ScRhP (P-62m, No. 189) / r2SCAN meta-GGA / mass per unit volume 6.58 g cm⁻³ / formation energy with respect to competing phases 7 meV atom⁻¹ / cohesion energy 5.67 eV per atom / DOS at E$_F$ 0.63 per eV per atom
Y$_4$B$_5$C$_4$ (Immm, No. 71) / r2SCAN meta-GGA / V/N 12.5 Å³ per atom
ordered In$_{0.5}$Ga$_{1.5}$Se$_3$ (P1, No. 1) / r2SCAN meta-GGA / V/N 26.4 Å³ per atom
NaGeP (R3m) / HSE06 hybrid DFT / computed electronic band gap 1.15 eV